First-principles data

Q: What does DFT-r2SCAN give for interstitial H in amorphous Sn-Zn-O with an Sn/Zn atomic ratio of 1/2 (+1 charge state, Sn–OH–Zn hydroxyl, d(Sn–O) = 2.04 Å, d(Zn–O) = 2.15 Å, d(H···O) = 1.72 Å to the next O) (remark: a learned potential made the glass; this method's wavenumbers just missed their lab check)?
A: The harmonic O–H stretch wavenumber is 3425 cm-1, the d_O-H is 0.978 Å and the QTAIM charge of H is 0.60 e.

Q: What does DFT-r2SCAN give for hydrogen interstitial (H_i) in a-In-Sn-Zn-O with In:Sn:Zn = 3:1:2 (q = -1, H attached to an O that binds Zn at 2.02 Å, In at 2.19 Å and In at 2.63 Å, with the second-nearest O 1.81 Å from H) (remark: a learned potential made the glass; this method's wavenumbers just missed their lab check)?
A: The harmonic O–H stretch wavenumber is 3529 cm-1, the d_O-H is 0.973 Å and the QTAIM charge of H is 0.58 e.